Within rev-vdW-DF2, the band of the N-C stretch of CH2 bonded to C and N (mixed with the N-C stretch of CH3 bonded to N; the highest in wavenumber of 4 such; one mode per cell) at the reacting site after the step Hf(NEtMe)4 → Hf(NEtMe)3* + NEtMe* on bare β-Si3N4(0001) (1.5 nm² cell) (remark: not checked against measurements; the product may have lower forms) is found to have an IR band intensity per simulation cell (electric field along the surface normal) of 0.2 km/mol.
Within DFT (PBEsol), the band of the antisymmetric C-H stretch of CH3 bonded to N (2 modes per cell) at the reacting site before the step SiMe3* → SiMe2* + Me* (earlier: SiMe3(NMe2) dissociates at its bond to NMe2) on bare ruthenium (0001) substrate (cell area 1.0 nm²) (remark: not checked against measurements) is found to have an IR band intensity per simulation cell (electric field along the surface normal) of 0.0 km/mol.
Within DFT (PBEsol), the band of the twist of CH2 bonded to C and O (the lower in wavenumber of 2 such; one mode per cell) at the reacting site after the step O-HfCl3* + glycol → O-HfCl2(OCH2CH2OH)* + HCl (earlier: HfCl4 binds at O-H and loses Cl as HCl) on SiO2(101) (α-cristobalite, 4.9 single silanols/nm²) (cell area 1.6 nm²) (remark: not checked against measurements; another conformer than in r2SCAN+rVV10; the product may have lower forms) is found to have an IR band intensity per simulation cell (electric field along the surface normal) of 0.2 km/mol.
The band of the skeletal bend at CH bonded to two C and Ru (the lower in wavenumber of 2 such; 2 modes per cell) at the reacting site after the step RuCp2 → Ru(C5H5)* + C5H5* on bare Ta(110) (1.2 nm² cell) was studied in DFT (PBEsol) (remark: not checked against measurements; the product may have lower forms), where its IR band intensity per simulation cell (electric field along the surface normal) equals 0.0 km/mol.
Within rev-vdW-DF2, the band of the scissor of SiH2 bonded to Cl and Ge (one mode per cell) at the reacting site after the step SiH2Cl2(g) → SiH2Cl* + Cl* (at two bonded surface atoms (bare Si and bare Ge)) on otherwise H-covered Si(110) (1.3 nm² cell) (remark: not checked against measurements; the product may have lower forms) is found to have an IR band intensity per simulation cell (electric field along the surface normal) of 6.2 km/mol.
The band of the Al-Cl stretch of Cl bonded to Al (one mode per cell) at the reacting site before the step O-AlCl2* + H2O → O-AlCl(OH)* + HCl (earlier: AlCl3 monomer binds at O-H and loses Cl as HCl) on amorphous InGaZnO4 with 6.9 OH per nm² (1.2 nm² cell) was studied in r2SCAN+rVV10 (remark: not checked against measurements; one small patch, and a learned potential made the glass), where its IR band intensity per simulation cell (electric field along the surface normal) equals 48 km/mol.
The band of the Al-O stretch of OH bonded to two Al (one mode per cell) at the reacting site after the step O-SiMe3* + AlMe3 → O-AlMe2* + SiMe4 (earlier: SiMe3(NMe2) binds at O-H and loses NMe2 as HNMe2) on hydroxylated α-Al2O3(0001), with 15.3 bridging OH per nm² (1.4 nm² cell) was studied in DFT (PBEsol) (remark: not checked against measurements; the product may have lower forms; less sure, as it couples to atoms that were held), where its IR band intensity per simulation cell (electric field along the surface normal) equals 19 km/mol.
Within DFT (PBEsol), the band of the torsion of CH3 bonded to Si (one mode per cell) at the reacting site after the step O-H* + SiMe2(NMe2)2 → O-SiMe2(NMe2)* + HNMe2 on hydroxylated (-111) surface of monoclinic HfO2 with 2.3 terminal OH/nm² and 2.3 bridging OH/nm² (cell area 1.3 nm²) (remark: not checked against measurements; the product may have lower forms; less sure, as it couples to atoms that were held) is found to have an IR band intensity per simulation cell (electric field along the surface normal) of 0.5 km/mol.
The band of the antisymmetric C-H stretch of CH3 bonded to three Mo (one mode per cell) at the reacting site after the step AlMe2(OiPr) → AlMe(OiPr)* + Me* on bare molybdenum (110) substrate (cell area 1.1 nm²) was studied in r2SCAN+rVV10 (remark: not checked against measurements; the product may have lower forms), where its IR band intensity per simulation cell (electric field along the surface normal) equals 0.0 km/mol.
The band of the skeletal bend at CH bonded to two C and Ir (the 3rd highest in wavenumber of 4 such; one mode per cell) at the reacting site after the step RuCp2 → Ru(C5H5)* + C5H5* on Ir(111) with 0.25 ML of O in fcc hollows, (2×2) (cell area 1.0 nm²) was studied in rev-vdW-DF2 (remark: not checked against measurements; the product may have lower forms), where its IR band intensity per simulation cell (electric field along the surface normal) equals 0.0 km/mol.
Within r2SCAN+rVV10, the band of the symmetric W-N stretch of N bonded to two C and two W (mixed with the torsion of CH3 bonded to N; one mode per cell) at the reacting site after the step SiMe3(NMe2) → SiMe3* + NMe2* on W(110)-(2×1)-O surface, 0.5 ML O in threefold hollows (cell area 1.1 nm²) (remark: not checked against measurements; the product may have lower forms) is found to have an IR band intensity per simulation cell (electric field along the surface normal) of 0.6 km/mol.
The band of the bend of GeH bonded to two Ge (the higher in wavenumber of 2 such; one mode per cell) at the reacting site after the step H* + H* → H2(g) (with both atoms from the first of two neighbouring top atoms that aren't dimerised (GeH-H and GeH-H); each site atom also has an outer H) on H:Ge(001)-2×1 (cell area 2.6 nm²) was studied in rev-vdW-DF2 (remark: not checked against measurements; the product may have lower forms), where its IR band intensity per simulation cell (electric field along the surface normal) equals 0.0 km/mol.
Within rev-vdW-DF2, the band of the S-H stretch of weakly hydrogen-bonded SH2 bonded to Zn (the lower in wavenumber of 2 such; one mode per cell) at the reacting site after the step S-H* + MoO2Cl2 → S-MoO2Cl* + HCl on zinc-blende ZnS(110) slab bearing two intact H2S, one SH and one H for every three surface Zn atoms (cell area 1.2 nm²) (remark: not checked against measurements; the product may have lower forms) is found to have an IR band intensity per simulation cell (electric field along the surface normal) of 19 km/mol.
Within r2SCAN+rVV10, the band of the symmetric C-H stretch of CH3 bonded to Si (3 modes per cell) at the reacting site after the step O-H* + SiMe3(NMe2) → O-SiMe3* + HNMe2 on AlN(10-10) passivated with one OH group on every outermost Al and one H atom on every outermost N (cell area 0.9 nm²) (remark: not checked against measurements; the product may have lower forms) is found to have an IR band intensity per simulation cell (electric field along the surface normal) of 1.4 km/mol.
Within DFT (PBEsol), the band of the symmetric Si-C stretch of CH3 bonded to Si (mixed with the symmetric Si-O stretch of O bonded to two Si; the lower in wavenumber of 2 such; one mode per cell) at the reacting site after the step O-H* + SiMe3(NMe2) → O-SiMe3* + HNMe2 on Si0.5Ge0.5(100), with OH on each dimer's Si and H on its Ge, on alternate sides of the row (1.2 nm² cell) (remark: not checked against measurements; one random arrangement of the alloy; the product may have lower forms; rough, from few k-points) is found to have an in-plane IR intensity per cell (x + y) of 30 km/mol.